hydroxylated anatase TiO2 (001) facet with 4.7 singly coordinated OH groups per nm², C atom (in C6H16N, which has no bond to the surface; bonded to 2 H, N and C; one of 3 alike) of reacted NEt3 (turned into C6H16N (with H from the slab, with no bond to the surface)), θ = 0.78 nm⁻²
functional: r2SCAN ΔSCF on r2SCAN+rVV10 geometries
remark: the real surface's full reconstruction is left out; other products may be lower
C 1s binding energy (referenced to the vacuum level of the adsorbate-free surface, calibrated to one measured line): 292.28 eV

rhombohedral BaTiO3, Ba-site Pt (Pt_Ba), under the most favourable growth conditions for the dopant, Δμ_Pt = 0 eV and Δμ_Ba = -5.79 eV relative to the elemental phases
functional: r2SCAN with HSE06 band edges
remark: not converged with the cell's size; not checked against measurements
defect formation energy at the valence band maximum (q = +3): -1.35 eV